DFT results

When Cl$_{5}$CuK$_{2}$Mn (space group #36) is calculated with r²SCAN+U+rVV10, the modulus of the manganese nuclear quadrupole coupling e²Qq/h is 18.7 MHz and the highest nuclear quadrupole resonance frequency of manganese is 5.04 MHz.

We ran r²SCAN+U on BaCo2V2O8 (space group I41/acd) and found that its modulus of the cobalt nuclear quadrupole coupling e²Qq/h is 101 MHz, its highest nuclear quadrupole resonance frequency of cobalt is 21.6 MHz, its V$_{zz}$(V) is 1.27 ×10²¹ V/m², its V-site field-gradient asymmetry parameter is 0.42, its modulus of the vanadium nuclear quadrupole coupling e²Qq/h is 1.59 MHz and its highest nuclear quadrupole resonance frequency of vanadium is 0.335 MHz.

When CoGePt (space group #11) is calculated with r2SCAN meta-GGA, the modulus of the germanium nuclear quadrupole coupling e²Qq/h is 14.5 MHz and the highest nuclear quadrupole resonance frequency of germanium is 2.38 MHz.

We ran r²SCAN+rVV10 on Gd2Ti2O5Te2 (space group I4/mmm) and found that its modulus of the titanium nuclear quadrupole coupling e²Qq/h is 15.5 MHz, its highest nuclear quadrupole resonance frequency of titanium is 3.33 MHz, its V$_{zz}$(Te) is 8.98 ×10²¹ V/m² and its Te-site field-gradient asymmetry parameter is 0.00.

When AlPt$_{2}$Ta (space group #123) is calculated with r2SCAN meta-GGA, the modulus of the aluminum nuclear quadrupole coupling e²Qq/h is 0.344 MHz and the highest nuclear quadrupole resonance frequency of aluminum is 0.103 MHz.

When LiMnO$_{6}$Pu (space group #163) is calculated with r²SCAN+U, the modulus of the manganese nuclear quadrupole coupling e²Qq/h is 2.98 MHz, the highest nuclear quadrupole resonance frequency of manganese is 0.894 MHz, the V$_{zz}$(O) is -6.79 ×10²¹ V/m², the O-site field-gradient asymmetry parameter is 0.64, the modulus of the oxygen nuclear quadrupole coupling e²Qq/h is 4.20 MHz and the highest nuclear quadrupole resonance frequency of oxygen is 1.18 MHz.

When CaGa$_{2}$Pd$_{2}$Sr (space group #164) is calculated with r2SCAN meta-GGA, the modulus of the calcium nuclear quadrupole coupling e²Qq/h is 0.876 MHz, the highest nuclear quadrupole resonance frequency of calcium is 0.188 MHz, the V$_{zz}$(Pd) is 6.19 ×10²¹ V/m², the Pd-site field-gradient asymmetry parameter is 0.00, the modulus of the palladium nuclear quadrupole coupling e²Qq/h is 98.8 MHz and the highest nuclear quadrupole resonance frequency of palladium is 29.6 MHz.

We ran r2SCAN meta-GGA on CaGa$_{4}$Ir$_{3}$ (space group #123) and found that its modulus of the gallium nuclear quadrupole coupling e²Qq/h is 4.97 MHz and its highest nuclear quadrupole resonance frequency of gallium is 2.50 MHz.

We ran r2SCAN meta-GGA on K3ReO2(CN)4 (space group P-1) and found that its modulus of the oxygen nuclear quadrupole coupling e²Qq/h is 4.39 MHz and its highest nuclear quadrupole resonance frequency of oxygen is 1.32 MHz.

We ran r2SCAN meta-GGA on BaCrN3 (space group P21/m) and found that its modulus of the chromium nuclear quadrupole coupling e²Qq/h is 2.99 MHz and its highest nuclear quadrupole resonance frequency of chromium is 1.53 MHz.

When CaReO$_{4}$Cl·2H$_{2}$O (space group #63) is calculated with r2SCAN meta-GGA, the modulus of the rhenium nuclear quadrupole coupling e²Qq/h is 263 MHz, the highest nuclear quadrupole resonance frequency of rhenium is 71.2 MHz, the V$_{zz}$(H) is 3.35 ×10²¹ V/m², the H-site field-gradient asymmetry parameter is 0.12, the modulus of the hydrogen nuclear quadrupole coupling e²Qq/h is 0.232 MHz and the highest nuclear quadrupole resonance frequency of hydrogen is 0.181 MHz.

When BaAlAs2 (space group Immm) is calculated with r²SCAN+rVV10, the modulus of the aluminum nuclear quadrupole coupling e²Qq/h is 5.74 MHz and the highest nuclear quadrupole resonance frequency of aluminum is 1.56 MHz.